DFT results

- (101) face of alpha-cristobalite SiO₂ carrying 4.9 hydroxyls per square nanometre as single silanols, Mn atom (in HMnS; bonded to S, and to 2 O of the surface) of the adsorbed product of the step O-Mn(EtCp)* + H2S → O-Mn(SH)* + EtCpH (earlier: Mn(EtCp)2 binds at O-H and loses EtCp as EtCpH), 0.61 nm⁻² coverage: r2SCAN+rVV10 (remark: the product may have lower forms) bond distance R(Mn–S) 2.32 Å, shortest Mn(adsorbate)–O(surface) bond length 1.89 Å, longest Mn–O(surf) bond length 2.39 Å, height above the topmost non-hydrogen atom of the adsorbate-free surface 0.6 Å